First-principles data

| Formula | System | Method | Remark | Kinetic energy of the reflected Ar [eV] | Share of its energy that the reflected Ar keeps [%] | Exit angle of the reflected Ar (from the normal) [degrees] | Scattering angle of the reflected Ar (from its incident direction) [degrees] |
|---|---|---|---|---|---|---|---|
| adsorbate-free Mo(110) | one impact of a neutral 35 eV Ar atom, incident along the normal, on a line that passes 0.87 Å from Mo at the top and 0.84 Å from Mo 2.1 Å below the top, slab at 0 K | r2SCAN molecular dynamics | not checked against measurements; one trajectory, not a mean | 10.30 | 29.4 | 20 | 160 |
| bare Cu(111) | one impact of a neutral 15 eV Ar atom, incident along the normal, aimed at a point 0.1 Å from the middle of the widest gap between the top atoms, on a line that passes 1.36 Å from Cu at the top and 1.47 Å from Cu at the top, slab at 0 K | r2SCAN molecular dynamics | not checked against measurements; one trajectory, not a mean | 2.17 | 14.4 | 0 | 180 |